Computed values

AlBP2 (space group P-4m2)
functional: GGA-PBEsol
remark: doubtful
orientationally averaged electronic relative permittivity ε<sub>r</sub>,∞: 10.24
isotropically averaged refractive index n(λ → ∞): 3.200